Calculated properties

Within r2SCAN+rVV10, TiCl4 adsorbed on methylated amorphous SiO2 (a model of SiOCH), with 2.8 Si-CH3 and 1.4 OH per nm² (1.45 nm² cell) (remark: one patch of a glass that a learned potential made; the slab may have a lower form) is found to have a nearest-neighbor distance from the molecule's Ti to surface O of 2.29 Å, a nearest-neighbor distance from the molecule's Cl to surface H of 2.37 Å, a maximum Ti-Cl bond strain in the molecule on adsorption of 3 % and a net Bader charge of the adsorbed molecule of -0.02 e.